crystal, space group, system, method, result
Rb2CrF5, P4/mmm, -, GGA-PBEsol, maximum atom-resolved spin moment 2.459 μ_B
RbAgHgTe2, C2/m, "(100) face, d_slab = 13.7 Å", GGA-PBEsol, CBM depth below vacuum 3.6 eV